[a collision-limit estimate on ωB97M(2)//PBE0-D3(BJ)] gas-phase reaction WBr2 → WBr + Br (remark: not checked against measurements; a ground state's spin is unsure): log10 of the upper-bound first-order rate constant (s⁻¹) in the high-pressure limit at 200 °C = -26.7, log10 of the upper-bound first-order rate constant (s⁻¹) in the high-pressure limit at 300 °C = -19.3, log10 of the upper-bound first-order rate constant (s⁻¹) in the high-pressure limit at 400 °C = -14.1
[binary-encounter-Bethe (BEB) theory on Hartree-Fock orbitals with an ωB97M-V threshold] gaseous GeF4(py), name: tetrafluoro(pyridine)germanium (remark: not checked against measurements): k_ion (Maxwellian electrons, kBT = 2 eV) = 1.2e-16 m³/s, k_ion (Maxwellian electrons, kBT = 3 eV) = 1.3e-15 m³/s, k_ion (Maxwellian electrons, kBT = 5 eV) = 1.1e-14 m³/s, k_ion (Maxwellian electrons, kBT = 10 eV) = 7.8e-14 m³/s
[LAK on r²SCAN+rVV10 geometries] 2H-WS2 (P63/mmc) with Nb on 2% of the W sites (3.7×10²⁰ cm⁻³), bulk layered crystal, periodic array of neutral dopants, at the undoped r2SCAN+rVV10 lattice, no spin-orbit coupling (remark: not checked against measurements): energy of the conduction valley at 0.25 of the way from K to H relative to the band edge (undoped host) = 0.163 eV, change on doping in the energy of the conduction valley at 0.25 of the way from K to H relative to the band edge = 0.009 eV
[RPBE//rev-vdW-DF2] the reaction MoO(CH3)Cl* → Mo(CH3)Cl* + O* on Mo(110): barrier height from the adsorbed reactant to the transition state = 0.08 eV
[scalar-relativistic r²SCAN] neutral Cl atom interacting with a neutral Ge atom in vacuum, lowest-energy state found, with respect to the isolated atoms (remark: not checked against measurements): V(r = 0.5 Å) = 1068.3 eV, V(r = 0.6 Å) = 582.2 eV, V(r = 0.7 Å) = 333.9 eV, V(r = 0.8 Å) = 205.2 eV, V(r = 0.9 Å) = 132.4 eV, V(r = 1 Å) = 87.05 eV
[r2SCAN meta-GGA] amorphous oxide of In and Zn in the atomic ratio 1:2, 12 non-hydroxyl O atoms (those within 4 Å of the defect) at interstitial H (charge -1; as a hydroxyl; nearest metals Zn at 2.3 Å, Zn at 2.4 Å, Zn at 2.5 Å, In at 2.8 Å and Zn at 3.0 Å) (remark: not checked against measurements; a learned potential made the glass; metals trap two of the electrons, and in HSE06 such forms are almost never as stable as charge +1; without the cell's charged background, about 0.2 eV higher per unit of positive charge): mean initial-state O 1s core-level shift (CLS) in binding energy vs. the same atoms without the defect = -0.16 eV
[RPBE] orthorhombic AlMgSi (Pnma, no. 62): unit-cell edge length a = 6.6454 Å, b-axis length = 4.0716 Å, c lattice constant = 8.1125 Å
[r²SCAN+rVV10] Al_Hf–V_O complex at the 180° (010) domain wall in orthorhombic Pca2_1 HfO2, tetragonal mode unflipped at the wall, zero polar-layer shift, total defect charge +1, sites (0, 0, 0) and (-0.25, -0.25, -0.25) of the nonpolar prototype cell, 3-fold O site, areal pair density 1/(53 Å²) (remark: not checked against measurements; the defect partly reverses its neighbours; the wall slides freely from some places; uncorrected for its images' field, which can attract the wall): defect–wall interaction energy, with attraction counted as positive = 0.984 eV
[PBEsol ΔSCF on r²SCAN+rVV10 geometries] pristine monoclinic ZrO2(-111), surface Zr atom (bonded to 6 O, and to 2 F of the adsorbate; 0.4 Å below the adsorbate-free surface's top heavy atom) beside reacted XeF2 (split into Xe (on Zr) and 2 × F (on Zr)), θ = 0.75 nm⁻² (remark: its lab check passed, but had no case like this; its calibration, in a metal, may not carry over; other products may be lower; less sure for a transition metal in a compound): Zr 3d5/2 core ionization energy (relative to the vacuum level of the surface with no adsorbate, calibrated using one experimental peak) = 186.51 eV
[RPBE ΔSCF on r²SCAN+rVV10 geometries] bare (001) surface of C54-TiSi2, surface Si atom (bonded to 2 Si and 4 Ti, and to Ta of the adsorbate; 0.1 Å below the adsorbate-free surface's top heavy atom) beside reacted Ta(NMe2)5 (split into C8H24N4Ta (on Si and Ti) and C2H6N (on Ti)), θ = 0.64 nm⁻² (remark: its lab check passed, but had no case like this; the thin slab distorts; the surface is metastable, as it has a lower form; other products may be lower): Si 2p3/2 core-level binding energy relative to EF (calibrated against one experimental peak) = 98.95 eV, ΔBE(Si 2p3/2) vs. the substrate peak = -0.13 eV
[scalar-relativistic LDA] neutral V atom interacting with a neutral La atom in vacuum, for the lowest-energy unrestricted determinant found (remark: unlike r2SCAN's): net number of unpaired spins at a separation of 1.3 Å = 2, net number of unpaired spins at a separation of 1.4 Å = 2, net number of unpaired spins at a separation of 1.5 Å = 2, net number of unpaired spins at a separation of 1.6 Å = 2, net number of unpaired spins at a separation of 1.8 Å = 2
[optB88-vdW//rev-vdW-DF2] cyclo[CCHCHCHCHCH] adsorbed on Rh(111) (remark: the same calculation in rev-vdW-DF2 missed its lab check): formation energy referenced to gas-phase CH4 and H2 = 5.25 eV
[PBEsol ΔSCF on r²SCAN+rVV10 geometries] α-cristobalite SiO2(101) surface with 4.9 single silanol groups per nm², N atom (in C6H20HfLaN3O2; bonded to 2 C, Hf and La) of the adsorbed product of the step La-O-H* + Hf(NMe2)4 → La-O-Hf(NMe2)3* + HNMe2 (earlier: LaCp3 binds at O-H and loses Cp as CpH, then H2O replaces the grafted group's Cp with OH, releasing CpH (twice)), θ = 0.61 nm⁻² (remark: not checked against measurements; the product may have lower forms): ΔEB(N 1s) vs. N bonded to 2 C and 1 Hf in Hf(NMe2)4(g) = 0.82 eV
[transition-state theory on r²SCAN+rVV10] bare tungsten(110), reaction MeSO3H → O3SMe* + H* (by O-H scission; MeSO3H = methanesulfonic acid), 10 Pa gas pressure, 1.13 nm² cell (remark: this method missed its lab check on sticking probabilities; a lower, reacted state exists; an upper limit; no saddle was found): log10 of the site-normalized net reaction rate in s⁻¹ at 150 °C, with competing channels neglected = 4.4, log10 of the site-normalized net reaction rate in s⁻¹ at 250 °C, with competing channels neglected = 4.4, log10 of the site-normalized net reaction rate in s⁻¹ at 350 °C, with competing channels neglected = 4.3, log10 of the site-normalized net reaction rate in s⁻¹ at 450 °C, with competing channels neglected = 4.3
[ωB97M-V//PBE0-D3(BJ)] gaseous Ru(cymene)(tmm), cymene: p-cymene, tmm: trimethylenemethane: ground-state spin multiplicity = 1
[ωB97X-D3(BJ)] gaseous Ti(tBu)Cl3⁻, doublet, anion of: (tert-butyl)trichlorotitanium: zero-point energy correction = 3.359 eV
[r²SCAN+rVV10] bixbyite-type Y2O3(111) with 4.6 HF per nm² adsorbed on the clean surface, surface unit cell of 1.94 nm² (remark: a rebuilt layer, which a real surface needn't reach): broken back-bond count per simulation cell = 1
[rev-vdW-DF2//r²SCAN+rVV10] aluminum (110) surface, bare before adsorption, with 1.1 × 10¹⁴ I atoms/cm² adsorbed, reaction I(g) → I(surface), surface unit cell of 0.90 nm² (remark: r2SCAN+rVV10 missed its lab check): mean reaction energy between zero coverage and this coverage = -2.70 eV
[optB88-vdW//rev-vdW-DF2] SiCl2N(CH3)2* → N(CH3)2* + SiCl2* on Si-terminated PtSi(011) (b < a < c) (remark: the same calculation in rev-vdW-DF2 missed its lab check): barrier height from the adsorbed reactant to the transition state = 0.67 eV
[HSE06 on r²SCAN geometries] amorphous In-Ga-Zn oxide (In:Ga:Zn = 5:1:6), Zn atom (bonded to 4 O; 2.20 Å from the defect) at an O vacancy holding one H (charge +1; as H on metal; the missing O was bonded to 2 In and 2 Zn; nearest metals Zn at 2.0 Å, In at 2.2 Å, Zn at 2.2 Å, In at 2.3 Å and Ga at 3.7 Å) (remark: such values missed their lab check; a learned potential made the glass): ⁶⁷Zn quadrupolar coupling constant C_Q = 22.7 MHz
[scalar-relativistic CCSD(T)] neutral Ti atom interacting with a neutral As atom in vacuum, lowest-energy state found, with respect to the isolated atoms (remark: not checked against measurements; less sure, as one determinant describes the pair poorly): V(r = 1.2 Å) = 44.78 eV, V(r = 1.6 Å) = 6.315 eV, V(r = 2 Å) = -1.517 eV
[r2SCAN meta-GGA] the Σ25 (710)[001] symmetric tilt grain boundary in bcc Fe (remark: not checked against measurements): work of separation of the perfect crystal along the grain boundary planes = 4.83 J/m^2
[r²SCAN + spin-orbit coupling] melonite (NiTe2), r2SCAN-relaxed structure (remark: without dispersion, so weakly bound layers or chains may lie too far apart): ballistic-limit conductance per cross-sectional area, current crossing the (0001) plane = 0.482 ×10¹⁵ S/m², ballistic-limit conductance per cross-sectional area, current crossing the (10-10) plane = 0.483 ×10¹⁵ S/m², ballistic-limit conductance per cross-sectional area, current crossing the (11-20) plane = 0.491 ×10¹⁵ S/m², ballistic-limit conductance per cross-sectional area, current crossing the (10-11) plane = 0.472 ×10¹⁵ S/m²
[r²SCAN+rVV10] bare RuAl(110) surface, surface Al atom (bonded to 6 Ru and 3 Al, and to 2 C and Co of the adsorbate; 0.2 Å below the adsorbate-free surface's top heavy atom) beside intact adsorbed dicobalt hexacarbonyl tert-butylacetylene, θ = 1.00 nm⁻² (remark: at best metastable, as a reacted form is lower): d(Al–Co_ads) = 2.57 Å
[HSE06 on r²SCAN geometries] amorphous In-Ga-Zn-O (In:Ga:Zn = 3:1:2), In atom (bonded to 6 O; to 5 O without the defect; 2.59 Å from the defect) at interstitial H (charge -1; as a hydroxyl; nearest metals In at 2.6 Å, In at 2.7 Å, In at 3.0 Å, In at 3.0 Å and In at 3.1 Å) (remark: such values missed their lab check, which had only other elements; a learned potential made the glass; the structure isn't a minimum in HSE06; it may ionize in a larger cell; metals trap two of the electrons, and in HSE06 such forms are almost never as stable as charge +1; includes a lasting rearrangement of the glass): ¹¹⁵In C_Q = 176 MHz
[HSE06 hybrid DFT] B-Nb2O5 (C2/c, no. 15), substitutional gadolinium impurity at the niobium site: minimum Gd–O interatomic distance in charge state 0 = 2.12 Å, displacement of Gd from the lattice site in charge state 0 = 0.36 Å, minimum Gd–O interatomic distance in charge state -1 = 2.16 Å, displacement of Gd from the lattice site in charge state -1 = 0.19 Å, minimum Gd–O interatomic distance in charge state -2 = 2.13 Å, displacement of Gd from the lattice site in charge state -2 = 0.12 Å
[harmonic transition-state theory on optB88-vdW//rev-vdW-DF2] step in which adsorbed Ru(CH3)Cl3 and adsorbed H react to give adsorbed RuCl3 and adsorbed CH4 on Ru(0001) (remark: the same calculation in rev-vdW-DF2 missed its lab check on barriers; the saddle is only one stage's, and another may be higher; DFT didn't follow the whole path): 200 °C forward rate constant per site at unit coverages, log10(k/s⁻¹) = 6.6, 300 °C forward rate constant per site at unit coverages, log10(k/s⁻¹) = 7.8, 400 °C forward rate constant per site at unit coverages, log10(k/s⁻¹) = 8.7, log10 of the backward rate constant in site⁻¹ s⁻¹ at 300 °C and unit coverages = 8.1
[rev-vdW-DF2] CH3N(CH3)CH2CNCH3 adsorbed on Si-terminated CoSi2(111) (remark: this method missed its lab check): ΔE_form with CH4, NH3 and H2 gases as the energy reference = 4.06 eV
[r²SCAN+rVV10] clean TiN(100) with adsorbed Co(CO)3(NO), adsorbed without dissociation, 0.86/nm² (remark: partly dissociated, with a bond stretched by over 18%): E_def,surf = 2.30 eV, E(adsorbate in adsorbed geometry) − E(relaxed free adsorbate) = 3.48 eV, interaction energy (E_int) of the distorted fragments, adsorbate and surface = -8.44 eV, change in nonlocal dispersion energy on adsorption = -0.60 eV
[r2SCAN meta-GGA] interstitial H near the interface of amorphous HfO2 on amorphous In3GaZn2O8, 3.0 Å into the amorphous In3GaZn2O8 from interface 1, bonded to 1 O at charge +1, bonded to 1 Hf + 1 Zn at charge -1 (remark: one site in one model; shallow levels aren't counted): Fermi-level-independent charge state in the band gap of amorphous In3GaZn2O8 = 1 e
[B3LYP-D4/C-PCM with no outer waters] aqueous species Sb(OH)(H2O)4²⁺, spin singlet, distorted square-pyramidal coordination: d(Sb–OH) = 1.979 Å, shortest Sb–Ow bond distance = 2.337 Å, max. antimony–water bond length r(Sb–Ow) = 2.360 Å
[harmonic transition-state theory on RPBE//rev-vdW-DF2] *CH3NC(CH3)NCH → *CH2NC(CH3)NCH + *H on the Al/Co-terminated CoAl(110) facet: log10 of the forward rate constant in s⁻¹ at 200 °C = 1.9, log10 of the forward rate constant in s⁻¹ at 300 °C = 3.7, log10 of the forward rate constant in s⁻¹ at 400 °C = 4.9, log10 of the backward rate constant in site⁻¹ s⁻¹ at 300 °C and unit coverages = 5.0